Calculated properties

V8Sn (space group I4/mmm), (101) surface, 5.8 Å film by LDA -> density of states within about 0.2 eV of the Fermi energy 1.427 states/eV per atom
orthorhombic In2IrO6 (space group Pnnm), (0 0 1) slab, 13.1 Å film by HISS+SOC -> density of states within about 0.2 eV of the Fermi energy 0.194 states/eV per atom
TiRu2Pt2Al3 (space group P4mm), (110) surface, 4.4 Å film by PBEsol -> density of states within about 0.2 eV of the Fermi energy 0.762 states/eV per atom
cubic Ni3Si (space group Pm-3m), (3 1 1) slab, 6.3 Å film by PBEsol -> density of states within about 0.2 eV of the Fermi energy 0.949 states/eV per atom
tetragonal Cu8In (space group I4/mmm), (1 0 0) slab, 15.5 Å film by LDA (remark: doubtful) -> density of states within about 0.2 eV of the Fermi energy 0.334 states/eV per atom
trigonal Al2ScSi2 (space group P-3m1), (10-11) slab, 9.3 Å film by HSE06 -> density of states within about 0.2 eV of the Fermi energy 0.304 states/eV per atom
LaYPS (space group R3m), (11-20) surface, 10.1 Å film by HSEsol+SOC -> density of states within about 0.2 eV of the Fermi energy 0.323 states/eV per atom
orthorhombic Hf2N (space group Pnnm), (0 0 1) slab, 6.4 Å film by PBEsol -> density of states within about 0.2 eV of the Fermi energy 0.844 states/eV per atom
orthorhombic Co2Sc2Zn (space group Immm) by r2SCAN -> density of states within about 0.2 eV of the Fermi energy 0.661 states/eV per atom
monoclinic AgAu3Sr2 (space group Cm), (0 1 0) slab, 9.4 Å film by PBEsol -> density of states within about 0.2 eV of the Fermi energy 0.400 states/eV per atom
hexagonal Al3Nb2Ni (space group P63/mmc), (10-10) slab, 8.9 Å film by r2SCAN -> density of states within about 0.2 eV of the Fermi energy 0.587 states/eV per atom
hexagonal As2AuHf6 (space group P-62m) by SOGGA -> density of states within about 0.2 eV of the Fermi energy 0.594 states/eV per atom